With rev-vdW-DF2, we obtain for the CH3CHC(O)CHCHCCH* + O* → CH2CHC(O)CHCHCCH* + OH* step on the (110) surface of Mo (remark: not checked against measurements) a reaction energy (each species adsorbed separately) of 0.52 eV.